TaNiRuB2 (Imm2)
functional: r2SCAN
bulk modulus: 308 GPa

NaBO2 (R-3c)
functional: r2SCAN
volume: 17 Å³/atom

MoSBr (F-43m)
functional: HSE06
calculated band gap: 1.8 eV

BiTe2 (P-3m1)
functional: r2SCAN+D4
spin polarisation of the current, negative for the minority spin: 0.00 %
root-mean-square Fermi velocity: 9.98 10⁵ m/s
plasma frequency along a: 6.83 eV
plasma frequency along b: 6.83 eV
plasma frequency along c: 8.11 eV
lowest plasma frequency of any direction: 6.83 eV